Calculated properties

When a surface Al atom (bonded to 9 Al, and to Mo of the adsorbate; 0.1 Å below the adsorbate-free surface's top heavy atom) beside intact adsorbed MoCl5 on pristine aluminum (111) substrate (at a coverage of 0.91/nm²) is calculated with PBEsol ΔSCF on r2SCAN+rVV10 geometries (remark: its lab check passed, but had no case like this; may be in another magnetic state), the core-level Al 2p3/2 binding energy (from the Fermi level, calibrated to one measured line) is 71.65 eV and the core-level Al 2p3/2 binding-energy shift (relative to the substrate's own line) is -1.00 eV.

When a surface Al atom (bonded to 3 N, and to O of the adsorbate; level with the adsorbate-free surface's top heavy atom; Al-N 1.78 to 1.91 Å, Al-adsorbate O 1.82 Å) beside intact adsorbed Mo(CO)6 on bare AlN (10-10) substrate (at a coverage of 1.08/nm²) is calculated with PBEsol ΔSCF on r2SCAN+rVV10 geometries (remark: its lab check passed, but had no case like this; its calibration, in a metal, may not carry over; a bond of the surface opens), the core-level Al 2p3/2 binding energy (from the vacuum level of the adsorbate-free surface, calibrated to one measured line) is 77.54 eV.

When a surface Al atom (bonded to 3 O, and to Cl of the adsorbate; 0.3 Å above the adsorbate-free surface's top heavy atom; one of 3 alike) beside reacted WCl6 (split into Cl5OW (with O from the slab, on Al) and Cl (on Al)) on clean α-Al2O3(0001) surface (at a coverage of 0.73/nm²) is calculated with HSE06 ΔSCF on r2SCAN+rVV10 geometries (remark: its lab check passed, but had no case like this; its calibration, in a metal, may not carry over; other products may be lower), the core-level Al 2p3/2 binding energy (from the vacuum level of the adsorbate-free surface, calibrated to one measured line) is 78.56 eV.